Calculated properties

HSE06 gives a Zr atom (bonded to 6 O at 2.05 to 2.22 Å and 1 Cl at 2.40 Å; bonded to the added Cl; 1.7 Å into the orthorhombic Hf0.5Zr0.5O2 from the interface) at an O vacancy with added Cl (charge +1; 0.6 Å into the orthorhombic Hf0.5Zr0.5O2 from the interface) in a stack of (100)-oriented orthorhombic Hf₀.₅Zr₀.₅O₂ on amorphous SiO₂ (remark: one small model of the interface; the alloy is an ordered stand-in) an IAO-derived net atomic charge q(Zr) in the ground state of 1.48 e.